compound	symmetry	theory	result
C24H18Cl4N2O8	P-1, #2	r2SCAN+rVV10	nearest-neighbour bond length d(H–O) 1.03 Å; nearest-neighbour bond length d(H–N) 1.04 Å; nearest-neighbour bond length d(C–H) 1.08 Å; nearest-neighbour bond length d(C–O) 1.22 Å; shortest C–C distance 1.36 Å; nearest-neighbour bond length d(C–Cl) 1.72 Å
CsTb(CO3)2	C2/c, #15	DFT-r2SCAN	nearest-neighbour bond length d(C–O) 1.27 Å; nearest-neighbour bond length d(Tb–O) 2.33 Å; nearest-neighbour bond length d(Cs–O) 2.98 Å